{"compound": "Ir(EtCp)(CO)2 adsorbed on Ir(111) precovered with 7.4 O per nm²", "system": "A = 1.61 nm²", "method": "rev-vdW-DF2", "remark": "this method missed its lab check on clean surfaces; an adsorbate's ring lies on the surface, and has nearly left its metal", "change in adsorption energy relative to the clean surface (positive = weaker binding) [eV]": 1.62}